Computed values

When an iridium atom occupying a beryllium lattice site (Ir(Be)) in wurtzite beryllium monoxide in P63mc is calculated with DFT-r2SCAN (remark: this charge state isn't settled), the distance from the Ir atom to its nearest neighbour, O (charge 0) is 2.03 Å and the displacement of the Ir atom from the lattice site (charge 0) is 0.01 Å.